First-principles data

Q: What does r²SCAN give for a Ga atom (bonded to 4 O; 3.94 Å from the defect) at interstitial H (charge +1; as a hydroxyl; nearest metals Zn at 2.4 Å, In at 2.7 Å, In at 2.9 Å, Zn at 2.9 Å and In at 2.9 Å) in a-InGaZnO4 (remark: such values missed their lab check; a learned potential made the glass; includes a lasting rearrangement of the glass)?
A: The quadrupole coupling C_Q of ⁷¹Ga is 11.7 MHz and the field-gradient asymmetry η is 0.43.

Task: estimate the LAK on r²SCAN geometries result for a Ga atom (bonded to 5 O; 3.72 Å from the defect) at interstitial H (charge -1; as a hydroxyl; nearest metals Ga at 2.4 Å, Zn at 2.5 Å, In at 3.1 Å, Ga at 3.4 Å and Zn at 3.7 Å) in amorphous InGaZnO_x (In/Ga/Zn molar ratio 1/3/2) (remark: such values missed their lab check; a learned potential made the glass; it may ionize in a larger cell; metals trap two of the electrons, and in HSE06 such forms are almost never as stable as charge +1).
Answer: quadrupole coupling C_Q of ⁷¹Ga -19.4 MHz